formula & system & theory & remark & result \\
\hline
β-Si3N4(0001) with 6.0 NH2 and 6.0 NH per nm² & band of the antisymmetric N-C stretch of CH3 bonded to N (mixed with the skeletal bend at Hf bonded to five N; rock of CH3 bonded to N; 2 modes per cell) at the reacting site after the step N-H* + Hf(NMe2)4 → N-Hf(NMe2)3* + HNMe2, 1.5 nm² cell & r2SCAN+rVV10 & such values missed their lab check in r2SCAN+rVV10; the product may have lower forms & harmonic vibrational frequency of the band's lowest mode 1166 cm^-1; upper end of the band's harmonic frequency range 1173 cm^-1 \\
H-covered Si(001)-2×1 & band of the twist of GeH2 bonded to two Si (mixed with the wag of GeH2 bonded to two Si; 2 modes per cell) at the reacting site before the step H* + H* → H2(g) (with one atom from each of two neighbouring top atoms that aren't dimerised (GeH-H and GeH-H); each site atom also has an outer H), 2.4 nm² cell & r2SCAN+rVV10 & - & harmonic vibrational frequency of the band's lowest mode 564 cm^-1; upper end of the band's harmonic frequency range 574 cm^-1 \\
amorphous Al$_{2}$O$_{3}$ with a surface OH density of 7.2 nm⁻² & band of the symmetric C-H stretch of CH3 bonded to Si (3 modes per cell) at the reacting site after the step O-H* + SiMe3(NMe2) → O-SiMe3* + HNMe2, 1.1 nm² cell & r2SCAN+rVV10 & such values missed their lab check in r2SCAN+rVV10; one small patch, and a learned potential made the glass; the product may have lower forms & harmonic vibrational frequency of the band's lowest mode 2997 cm^-1; upper end of the band's harmonic frequency range 3008 cm^-1; band position in the harmonic approximation with the electric vector perpendicular to the surface 3007 cm^-1; harmonic frequency ω as probed by a surface-parallel IR field 3001 cm^-1 \\
α-cristobalite SiO$_{2}$(101) slab bearing 4.9 single silanols (≡Si-OH) per square nanometer of surface & band of the antisymmetric deformation of CH3 bonded to O (mixed with the antisymmetric deformation of CH3 bonded to C; 2 modes per cell) at the reacting site after the step O-H* + Hf(MeCp)2Me(OMe) → O-Hf(MeCp)2(OMe)* + CH4, 1.6 nm² cell & r2SCAN+rVV10 & such values missed their lab check in r2SCAN+rVV10; the product may have lower forms & harmonic vibrational frequency of the band's lowest mode 1483 cm^-1; upper end of the band's harmonic frequency range 1492 cm^-1 \\
Ge(100)-(2×1), with one OH and one H on each dimer, and every OH on the same side of the row & band of the wag of CH2 bonded to C and N (mixed with the umbrella of CH3 bonded to C; 3 modes per cell) at the reacting site after the step O-H* + Hf(NEtMe)4 → O-Hf(NEtMe)3* + HNEtMe, 1.3 nm² cell & r2SCAN+rVV10 & the product may have lower forms & harmonic vibrational frequency of the band's lowest mode 1366 cm^-1; upper end of the band's harmonic frequency range 1374 cm^-1 \\